Calculated properties

r2SCAN meta-GGA run on TiCo, (001) slab, thickness ~8 Å, Al replacing the outermost Co atoms finished: DOS within ~0.2 eV of EF = 0.709 states/eV per atom
DFT-LDA run on Hf₂NbGa, (110) slab, slab thickness of about 7 Å finished: DOS within ~0.2 eV of EF = 1.054 states/eV per atom
vdW-DF2 run on Sr₂Ni₃, (110) slab, thickness ~9 Å, La replacing the outermost Sr atoms finished: DOS within ~0.2 eV of EF = 0.624 states/eV per atom
DFT (PBEsol) run on Y2CuGa (Fm-3m), (110) surface, 12.3 Å film (remark: doubtful) finished: DOS within ~0.2 eV of EF = 0.717 states/eV per atom
DFT (PBEsol) run on yttrium hypocarbide, (001) slab, thickness ~8 Å, Sc replacing the outermost Y atoms finished: DOS within ~0.2 eV of EF = 0.803 states/eV per atom
HISS run on YIr2P2, (100) film, about 8 Å thick (on the ordered crystal's own axes), with Pt for the outermost Ir finished: DOS within ~0.2 eV of EF = 0.427 states/eV per atom
DFT (PBEsol) run on Y₂PtGa₂ (#12) finished: DOS within ~0.2 eV of EF = 0.645 states/eV per atom, modulus of rigidity (Hill average) = 42.66 GPa, isotropic Young's modulus in the Voigt–Reuss–Hill (VRH) scheme = 111.4 GPa, νH = 0.305, speed of sound (longitudinal, polycrystalline) = 4.312 km s⁻¹, transverse wave speed cT in a polycrystalline solid = 2.282 km s⁻¹
DFT (PBEsol) run on LaTi2Ga4 (I4/mmm), (100) surface, 6.8 Å film finished: DOS within ~0.2 eV of EF = 1.159 states/eV per atom
r2SCAN meta-GGA run on Sc₄Au₃Sn (#166), (10-10) surface, 6.9 Å slab finished: DOS within ~0.2 eV of EF = 0.779 states/eV per atom
HSE06 hybrid DFT run on CoPt₂Ni (#139), (100) surface, 9.4 Å slab (remark: doubtful: the cells may be in different spin or electronic states, so their differences needn't come from the stated change) finished: DOS within ~0.2 eV of EF = 0.266 states/eV per atom, spin polarization near EF = -12.70 %, maximum site-projected spin moment = 2.539 μB
MS-B86bl run on CaRuRhAs₂ (#119), (100) surface, 8.2 Å slab finished: DOS within ~0.2 eV of EF = 0.521 states/eV per atom
r2SCAN meta-GGA run on Ca2Zn3In (Cm), (010) surface, 4.5 Å film finished: DOS within ~0.2 eV of EF = 0.652 states/eV per atom
r2SCAN meta-GGA run on NbPd₂, (110) slab, thickness ~9 Å, Hf replacing the outermost Nb atoms finished: DOS within ~0.2 eV of EF = 0.548 states/eV per atom
DFT (PBEsol) run on Pt₂NiCu₃ (#141), (001) surface, 11.0 Å slab finished: DOS within ~0.2 eV of EF = 1.069 states/eV per atom
r2SCAN+D3(BJ) run on bcc elemental sodium, (111) surface, 14.5 Å slab (remark: doubtful) finished: DOS within ~0.2 eV of EF = 0.635 states/eV per atom
HSE06 hybrid DFT run on TiRu₃RhAl₃ (#99), (110) surface, 8.5 Å slab finished: DOS within ~0.2 eV of EF = 0.360 states/eV per atom